{"compound": "KAlO2", "space_group": "I-42d", "method": "PBEsol", "average high-frequency dielectric constant": 2.760, "n∞ (orientational average)": 1.661, "signed birefringence (nε − nω)": -0.006, "measured": "KAlO2 (cubic, Fd-3m): refractive index = 1.603 (single crystal, at 589 nm)"}